Computed values

According to revPBE, Sn substituting for Ga (site 2 of 6) in Ga6N5As (space group P3m1) (16.7% Sn) has a density of states within about 0.4 eV of the Fermi energy of 0.197 states/eV per atom. At the DFT-PBEsol level, WMoGeSi<sub>3</sub> (space group P4mm, tetragonal) shows a length of lattice vector a of 3.225 Å and a lattice constant c of 7.917 Å.